Simulation summary

Crystal & Space group & Theory & Electrons per atom (filled shells, W 5d) & Band centre from the Fermi level (filled shells, W 5d) [eV] & Electrons per atom (filled shells, Mo 4d) & Band centre from the Fermi level (filled shells, Mo 4d) [eV] & Electrons per atom (filled shells, B 2p) & Band centre from the Fermi level (filled shells, B 2p) [eV] \\
\hline
ordered W0.5Mo0.5B & Amm2 & r2SCAN & 4.9 & -4.17 & 5.2 & -3.97 & 2.5 & -5.84 \\